Simulation summary

non-crystalline In-Zn oxide of metal composition In:Zn = 1:2, Zn atom (bonded to 4 O at 1.92 to 2.07 Å) (the higher in coupling of 2 such), melt-quench model no. 4, without defects / DFT-r2SCAN (remark: such values missed their lab check; a learned potential made the glass; the sign means little, as η is near 1) / quadrupole coupling C_Q of ⁶⁷Zn 22.0 MHz / field-gradient asymmetry η 0.94
amorphous In-Zn oxide (In:Zn = 1:3), Zn atom (bonded to 4 O; 3.50 Å from the defect) at an O vacancy with one H 3.5 Å away (charge -1; as H on metal; the missing O was bonded to 1 In and 3 Zn; the metals nearest to the vacant site are Zn at 1.5 Å, Zn at 2.0 Å, Zn at 2.1 Å, In at 2.1 Å and In at 3.5 Å) / HSE06 on r2SCAN geometries (remark: such values missed their lab check; a learned potential made the glass; it may ionize in a larger cell; metals trap two of the electrons, and in HSE06 such forms are almost never as stable as charge +1) / quadrupole coupling C_Q of ⁶⁷Zn 28.0 MHz
a-InGaZnO$_4$ (cooling rate 3 K/ps), Zn atom (bonded to 4 O at 1.94 to 2.09 Å), melt-quench model no. 6, without defects / HSE06 on r2SCAN geometries (remark: such values missed their lab check; a learned potential made the glass; the sign means little, as η is near 1) / quadrupole coupling C_Q of ⁶⁷Zn -12.5 MHz
amorphous In-Ga-Zn oxide (In:Ga:Zn = 1:1:2), Zn atom (bonded to 4 O; 3.83 Å from the defect) at an O vacancy (charge +2; the missing O was bonded to 2 In and 2 Zn; nearest metals Zn at 1.8 Å, In at 2.3 Å, In at 2.3 Å, Zn at 2.8 Å and Ga at 3.3 Å) / DFT-r2SCAN (remark: such values missed their lab check; a learned potential made the glass) / quadrupole coupling C_Q of ⁶⁷Zn 6.4 MHz / field-gradient asymmetry η 0.82
amorphous Ga-Zn oxide (Ga:Zn = 1:2), Zn atom (bonded to 4 O; 3.32 Å from the defect) at an O vacancy (charge +2; the missing O was bonded to 1 Ga and 3 Zn; nearest metals Zn at 2.3 Å, Zn at 2.8 Å, Zn at 3.3 Å, Zn at 3.3 Å and Zn at 3.6 Å) / HSE06 on r2SCAN geometries (remark: such values missed their lab check; a learned potential made the glass; includes a lasting rearrangement of the glass) / quadrupole coupling C_Q of ⁶⁷Zn 21.6 MHz
a-In–Ga–Zn–O with cation ratio In:Ga:Zn = 2:1:3, Zn atom (neighbours O at 1.97, 2.10, 2.12 and 2.14 Å; H at 1.65 Å; nearest metal Zn at 2.67 Å; 1.65 Å from the defect) at an O vacancy holding one H (charge -1; as H on metal; the missing O was bonded to 1 In and 3 Zn; nearest metals In at 1.6 Å, Zn at 2.0 Å, Zn at 2.0 Å, Zn at 2.2 Å and Zn at 3.1 Å) / HSE06 on r2SCAN geometries (remark: such values missed their lab check; a learned potential made the glass; it may ionize in a larger cell; metals trap two of the electrons, and in HSE06 such forms are almost never as stable as charge +1) / quadrupole coupling C_Q of ⁶⁷Zn -24.2 MHz / field-gradient asymmetry η 0.65
non-crystalline In-Zn oxide of metal composition In:Zn = 1:1, Zn atom (bonded to 4 O at 1.95 to 2.04 Å), melt-quench model no. 5, without defects / DFT-r2SCAN (remark: such values missed their lab check; a learned potential made the glass) / quadrupole coupling C_Q of ⁶⁷Zn 17.6 MHz / field-gradient asymmetry η 0.34
non-crystalline In-Zn oxide of metal composition In:Zn = 2:1, Zn atom (bonded to 5 O; 3.82 Å from the defect) at an O vacancy holding one H (charge +1; as H on metal; the missing O was bonded to 3 In and 1 Zn; nearest metals In at 2.3 Å, In at 2.4 Å, In at 2.4 Å, Zn at 2.7 Å and In at 2.9 Å) / HSE06 on r2SCAN geometries (remark: such values missed their lab check; a learned potential made the glass; the structure isn't a minimum in HSE06; includes a lasting rearrangement of the glass) / quadrupole coupling C_Q of ⁶⁷Zn 12.3 MHz
amorphous Ga-Zn oxide (Ga:Zn = 1:5), Zn atom (bonded to 4 O; 3.34 Å from the defect) at interstitial H (charge +1; as a hydroxyl; nearest metals Zn at 2.5 Å, Zn at 2.6 Å, Zn at 2.6 Å, Zn at 2.7 Å and Zn at 2.7 Å) / HSE06 on r2SCAN geometries (remark: such values missed their lab check; a learned potential made the glass; includes a lasting rearrangement of the glass; the sign means little, as η is near 1) / quadrupole coupling C_Q of ⁶⁷Zn -18.3 MHz
a-In–Ga–Zn–O with cation ratio In:Ga:Zn = 2:1:2, Zn atom (bonded to 4 O; 3.71 Å from the defect) at interstitial H (charge -1; as H on metal; nearest metals Zn at 1.6 Å, In at 2.1 Å, In at 2.6 Å, In at 3.0 Å and In at 3.4 Å) / DFT-r2SCAN (remark: such values missed their lab check; a learned potential made the glass; usually not the lowest form at this charge) / quadrupole coupling C_Q of ⁶⁷Zn -19.0 MHz / field-gradient asymmetry η 0.11
a-In–Ga–Zn–O with cation ratio In:Ga:Zn = 3:1:1, Zn atom (bonded to 4 O; to 3 O without the defect; 3.40 Å from the defect) at an O vacancy holding one H (charge +1; as H on metal; the missing O was bonded to 2 In and 2 Zn; nearest metals Zn at 1.5 Å, In at 2.2 Å, In at 2.3 Å, Zn at 2.3 Å and Zn at 3.4 Å) / LAK on r2SCAN geometries (remark: such values missed their lab check; a learned potential made the glass) / quadrupole coupling C_Q of ⁶⁷Zn 32.2 MHz
amorphous In-Zn oxide (In:Zn = 1:5), Zn atom (bonded to 4 O; 3.51 Å from the defect) at interstitial H (charge +1; as a hydroxyl; nearest metals Zn at 2.3 Å, Zn at 2.4 Å, Zn at 2.5 Å, Zn at 2.5 Å and Zn at 2.8 Å) / HSE06 on r2SCAN geometries (remark: such values missed their lab check; a learned potential made the glass) / quadrupole coupling C_Q of ⁶⁷Zn 38.2 MHz
non-crystalline Ga-Zn oxide of metal composition Ga:Zn = 1:1, Zn atom (bonded to 4 O; 3.67 Å from the defect) at an O vacancy with one H 2.2 Å away (charge -1; as H on metal; the missing O was bonded to 1 Ga and 3 Zn; the metals nearest to the vacant site are Ga at 1.5 Å, Zn at 1.7 Å, Zn at 1.8 Å, Zn at 2.0 Å and Ga at 3.3 Å) / DFT-r2SCAN (remark: such values missed their lab check; a learned potential made the glass; metals trap two of the electrons; the sign means little, as η is near 1) / quadrupole coupling C_Q of ⁶⁷Zn -20.7 MHz / field-gradient asymmetry η 0.95
non-crystalline Ga-Zn oxide of metal composition Ga:Zn = 2:1, Zn atom (bonded to 4 O; 3.89 Å from the defect) at an O vacancy (charge 0; the missing O was bonded to 2 Ga and 2 Zn; nearest metals Zn at 1.6 Å, Zn at 1.6 Å, Ga at 1.9 Å, Ga at 2.5 Å and Ga at 3.5 Å) / LAK on r2SCAN geometries (remark: such values missed their lab check; a learned potential made the glass) / quadrupole coupling C_Q of ⁶⁷Zn 19.1 MHz
a-In–Ga–Zn–O with cation ratio In:Ga:Zn = 1:3:6, Zn atom (bonded to 4 O at 1.98 to 2.03 Å), melt-quench model no. 8, without defects / DFT-r2SCAN (remark: such values missed their lab check; a learned potential made the glass) / quadrupole coupling C_Q of ⁶⁷Zn -15.0 MHz / field-gradient asymmetry η 0.71
amorphous In-Ga-Zn oxide (In:Ga:Zn = 5:1:6), Zn atom (bonded to 4 O; 3.35 Å from the defect) at interstitial H (charge +1; as a hydroxyl; nearest metals Ga at 2.4 Å, In at 2.6 Å, Zn at 2.9 Å, In at 3.1 Å and In at 3.2 Å) / HSE06 on r2SCAN geometries (remark: such values missed their lab check; a learned potential made the glass) / quadrupole coupling C_Q of ⁶⁷Zn -19.2 MHz